Crystal & Case & Method & Remark & Result \\
\hline
Cu$_{2}$O(100) (5.6 bridging OH/nm², a model of copper's native oxide) after O-H* + WF$_{6}$ → O-WF$_{5}$* + HF, with its product in place & reaction WF5* + H2 → WHF4* + HF, 1.43 nm² cell & r²SCAN+rVV10 & not checked against measurements & reaction energy (from the separated reactants to the separated products) 1.67 eV \\
bare molybdenum(110) & reaction C3H10NSi* → CH3* + C2H7NSi* at a full inhibitor layer of hexamethyldisilazane (bound by SiMe3(NHSiMe3) → SiC3H10N* + SiC3H9*; 1.3 per nm²), 1.54 nm² cell & r²SCAN+rVV10 & this method missed its lab check on layers' densities and losses & activation barrier 0.85 eV \\
amorphous WO$_{3}$ slab with a surface OH density of 4.1 per nm², modeling the native oxide on tungsten & reaction C4H10O3P* + H* → C4H10 + HO3P* at a full inhibitor layer of butylphosphonic acid (bound by BuPO3H2 + OH* → PC4H10O3* + H2O; 1.4 per nm²), 1.46 nm² cell & r²SCAN+rVV10 & this method missed its lab check on layers' densities and losses; one patch of a glass that a learned potential made; other bonds change too & reaction energy (to the adsorbed products) 0.73 eV; reaction energy (to the separated products) 1.13 eV; desorption energy of the gaseous product 0.39 eV \\
bare W(110) & MoCl5 adsorbed on a full inhibitor layer of pinacolborane (bound by HBpin → BC6H12O2* + ½ H2; 2.7 per nm²), 1.48 nm² cell & rev-vdW-DF2//r²SCAN+rVV10 & not checked against measurements; it binds more strongly between the inhibitors; the adsorbed precursor is ionized, so this holds only at about one per cell & molecular adsorption energy (negative if bound) -1.81 eV \\
bare copper(111) & (1-ethyl-1,4-cyclohexadiene)(ethylbenzene)ruthenium adsorbed on a full inhibitor layer of butanethiol (bound by BuSH → C4H9S* + ½ H2; 6.1 per nm²), less one molecule per cell,, 1.48 nm² cell & rev-vdW-DF2//r²SCAN+rVV10 & not checked against measurements & molecular adsorption energy (negative if bound) -0.60 eV \\
amorphous HfO2 with 6.7 F per nm² & reaction MoCl5 → MoCl4* + Cl* at a full inhibitor layer of butanethiol (bound by BuSH + F* → C4H9S* + HF; 4.2 per nm²), 1.19 nm² cell & HSE06-D3(BJ)//r²SCAN+rVV10 & not checked against measurements; one patch of a glass that a learned potential made; the slab has a lower form & reaction energy (from the separated reactants to the adsorbed products) -1.90 eV \\
amorphous InGaZnO$_{4}$ with 6.9 OH per 100 Å² of surface & tetrakis(ethylmethylamido)hafnium adsorbed, 2.33 nm² cell & transition-state theory on HSE06-D3(BJ)//r²SCAN+rVV10 & not checked against measurements; includes a rearrangement of the surface; one patch of a glass that a learned potential made; the adsorbed molecule has a nearly broken bond; the slab has a lower form & Arrhenius activation energy of molecular desorption (250 °C) 2.42 eV; log10 of the rate constant of molecular desorption in s⁻¹ (150 °C) -6.5; log10 of the rate constant of molecular desorption in s⁻¹ (250 °C) -1.0; log10 of the rate constant of molecular desorption in s⁻¹ (350 °C) 2.7; log10 of the rate constant of molecular desorption in s⁻¹ (450 °C) 5.4 \\
bare Ru(0001) & reaction SiH2(NEt2)2 → SiH(NEt2)2* + H* (SiH2(NEt2)2 = bis(diethylamino)silane) at a full inhibitor layer of butanethiol (bound by BuSH → C4H9S* + ½ H2; 5.7 per nm²), less one molecule per cell,, 1.57 nm² cell & rev-vdW-DF2//r²SCAN+rVV10 & not checked against measurements & reaction energy (from the separated reactants to the adsorbed products) 0.70 eV \\
methylated amorphous SiO$_{2}$ with 2.8 Si-CH$_{3}$/nm² and 1.4 OH/nm² (model of SiOCH) & triisobutylaluminium adsorbed on a full inhibitor layer of (dimethylamino)trimethylsilane (bound by SiMe3(NMe2) + H* → SiC3H9* + C2H7N; 0.7 per nm²), 1.45 nm² cell, gas at 10 Pa & transition-state theory on rev-vdW-DF2//r²SCAN+rVV10 & not checked against measurements; one patch of a glass that a learned potential made; the slab may have a lower form; with estimated vibrations & log10 of the equilibrium fractional coverage by the intact molecule, ignoring reactions (250 °C) -8.6 \\
amorphous Al2O3 with 7.2 OH per nm² & (cyclopentadienyl)indium adsorbed on a full inhibitor layer of aniline (bound by aniline + OH* → C6H6N* + H2O; 4.5 per nm²), 1.11 nm² cell, gas at 10 Pa & transition-state theory on HSE06-D3(BJ)//r²SCAN+rVV10 & not checked against measurements; one patch of a glass that a learned potential made; the slab has a lower form; with estimated vibrations & log10 of the equilibrium fractional coverage by the intact molecule, ignoring reactions (250 °C) -9.5 \\
bare TiN(100) surface & bis(acetylacetonato)dicarbonylruthenium adsorbed on a full inhibitor layer of bis(dimethylamino)dimethylsilane (bound by SiMe2(NMe2)2 → SiC4H12N* + C2H6N*; 1.1 per nm²), 1.78 nm² cell & transition-state theory on rev-vdW-DF2//r²SCAN+rVV10 & not checked against measurements; with estimated vibrations & Arrhenius activation energy of molecular desorption (250 °C) 0.95 eV; log10 of the rate constant of molecular desorption in s⁻¹ (150 °C) 10.8; log10 of the rate constant of molecular desorption in s⁻¹ (250 °C) 12.9 \\
silicon (100)-(2×1) surface in which every dimer carries one NH$_{2}$ group and one hydrogen atom (NH$_{2}$ always on the same side of the row) & reaction Ru(tmm)(CO)3 → Ru(tmm)(CO)2* + CO (Ru(tmm)(CO)3 = tricarbonyl(trimethylenemethane)ruthenium), 1.18 nm² cell, gas at 10 Pa & transition-state theory on rev-vdW-DF2//r²SCAN+rVV10 & this method missed its lab check on sticking probabilities & log10 of the net rate per site in s⁻¹, ignoring competing reactions (150 °C) -15.2; log10 of the net rate per site in s⁻¹, ignoring competing reactions (250 °C) -12.3; log10 of the net rate per site in s⁻¹, ignoring competing reactions (350 °C) -10.3; log10 of the net rate per site in s⁻¹, ignoring competing reactions (450 °C) -8.8 \\
amorphous RuO$_{2}$ film on Ru(0001) bearing 3.8 OH/nm² (model of the native oxide on Ru) & reaction Ru(EtCp)2 → C14H17Ru* + H* (by C-H scission; Ru(EtCp)2 = bis(ethylcyclopentadienyl)ruthenium) at a full inhibitor layer of bis(dimethylamino)dimethylsilane (bound by SiMe2(NMe2)2 + H* → SiC4H12N* + C2H7N; 1.9 per nm²), less one molecule per cell,, 1.57 nm² cell & r²SCAN+rVV10 & not checked against measurements; an unconfirmed saddle; its electronic state is in doubt; one patch of a glass that a learned potential made & activation barrier (from the adsorbed state) 1.13 eV \\
amorphous Si2N2O with 1.7 NH2, 3.4 OH and 3.4 NH per nm² & MoCl5 adsorbed, 1.18 nm² cell & transition-state theory on r²SCAN+rVV10 & not checked against measurements; includes a surface proton's move; one patch of a glass that a learned potential made; the slab has a lower form & Arrhenius activation energy of molecular desorption (250 °C) 1.37 eV; log10 of the prefactor of molecular desorption in s⁻¹ (250 °C) 18.6; log10 of the rate constant of molecular desorption in s⁻¹ (150 °C) 2.3; log10 of the rate constant of molecular desorption in s⁻¹ (250 °C) 5.4; log10 of the rate constant of molecular desorption in s⁻¹ (350 °C) 7.5; log10 of the rate constant of molecular desorption in s⁻¹ (450 °C) 9.1 \\
wurtzite CoO(0001) with 5.7 bridging OH per nm² (a model of cobalt's native oxide), carrying the product of Ru(tmm)(CO)3 → C7H5O3Ru* + H* (by C-H scission, and then H2O leaves to the gas, taking the surface's OH with it) & H2 adsorbed, 1.40 nm² cell & transition-state theory on HSE06-D3(BJ)//r²SCAN+rVV10 & not checked against measurements; the precursor's own reaction is doubtful & Arrhenius activation energy of molecular desorption (250 °C) 0.07 eV; log10 of the rate constant of molecular desorption in s⁻¹ (150 °C) 12.3; log10 of the rate constant of molecular desorption in s⁻¹ (250 °C) 12.4; log10 of the rate constant of molecular desorption in s⁻¹ (350 °C) 12.5; log10 of the rate constant of molecular desorption in s⁻¹ (450 °C) 12.6 \\
amorphous MoO$_{3}$ with 4.1 OH/nm² (model of the native oxide on Mo) & reaction [C4H12NSi]* + Ru(tmm)(CO)3 → [C4H12NSi]Ru(tmm)(CO)2* + CO (Ru(tmm)(CO)3 = tricarbonyl(trimethylenemethane)ruthenium) at a full inhibitor layer of bis(dimethylamino)dimethylsilane (bound by SiMe2(NMe2)2 + H* → SiC4H12N* + C2H7N; 2.0 per nm²), 1.46 nm² cell, gas at 10 Pa & transition-state theory on optB88-vdW//r²SCAN+rVV10 & not checked against measurements; an unconfirmed saddle; one patch of a glass that a learned potential made; with estimated vibrations & Arrhenius activation energy of the reaction from the adsorbed state (250 °C) 1.71 eV; log10 of the rate constant of the reaction from the adsorbed state in s⁻¹ (250 °C) -3.3; log10 of the reverse rate constant in s⁻¹ (250 °C) 4.4; log10 of the reaction probability per collision (250 °C) -14.6 \\
amorphous Ta$_{2}$O$_{5}$ surface of 4.7 OH/nm² carrying the O-MoOCl$_{3}$* product of the MoOCl$_{4}$ step O-H* + MoOCl$_{4}$ → O-MoOCl$_{3}$* + HCl & H2 adsorbed, 1.27 nm² cell & r²SCAN+rVV10 & one patch of a glass that a learned potential made; the precursor's own reaction is doubtful; the slab has a lower form & shortest distance from the molecule's H to the surface's H 2.14 Å; net Bader charge of the adsorbed molecule 0.01 e \\
amorphous Si3N4 with 4.3 NH2 and 4.3 NH per nm², carrying the product of CoCp(CO)2 → Co(C5H5)(CO)* + CO & reaction Co(C5H5)(CO)* + H2 → Co(C5H5)(CO)(H2) (which leaves the surface, with the co-reactant's H-H bond parted), 1.16 nm² cell & r²SCAN+rVV10 & a structure isn't fully relaxed; its electronic state is in doubt; one patch of a glass that a learned potential made; the precursor's own reaction is doubtful; the slab has a lower form & Co-H distance at the transition state (a bond that the reaction forms) 2.22 Å; Co-N distance at the transition state (a bond that the reaction breaks) 2.62 Å; lower bound on the transition state's imaginary frequency 483 cm-1; zero-point correction to the transition-state energy (relative to the separated reactants) 0.05 eV \\
Si$_{0.5}$Ge$_{0.5}$(100) with Si-OH and Ge-H on every dimer, zigzagging between the two sides of the row & reaction O-H* + Ru(EtCp)2 → O-Ru(EtCp)* + EtCpH (Ru(EtCp)2 = bis(ethylcyclopentadienyl)ruthenium), 1.22 nm² cell & r²SCAN+rVV10 & this method missed its lab check on barriers; one random arrangement of the alloy & activation barrier (from the adsorbed state) 2.05 eV; transition-state energy (relative to the separated reactants) 1.05 eV \\
(0001)-oriented hexagonal La$_{2}$O$_{3}$ with a hydroxyl-terminated surface carrying 10.0 OH sites per nm² & reaction MoCl5 → MoCl4* + Cl* at a full inhibitor layer of butanethiol (bound by BuSH + OH* → C4H9S* + H2O; 5.8 per nm²), less one molecule per cell,, 1.20 nm² cell & HSE06-D3(BJ)//r²SCAN+rVV10 & not checked against measurements; other bonds change too; the inhibitors move aside, over an unknown barrier; the slab has a lower form; the surface has many forms, and lower ones may exist & reaction energy (from the separated reactants to the adsorbed products) -0.68 eV \\
bare W-terminated WC(0001) & reaction Hf(NMe2)4 → C8H23HfN4* + H* (by C-H scission; Hf(NMe2)4 = tetrakis(dimethylamido)hafnium) at a full inhibitor layer of (dimethylamino)trimethylsilane (bound by SiMe3(NMe2) → SiC4H12N* + CH3*; 1.1 per nm²), 0.88 nm² cell, gas at 10 Pa & transition-state theory on optB88-vdW//r²SCAN+rVV10 & not checked against measurements; from a constrained structure, not a true saddle; other bonds change too; with estimated vibrations & log10 of the reverse rate constant in s⁻¹ (250 °C) 4.3 \\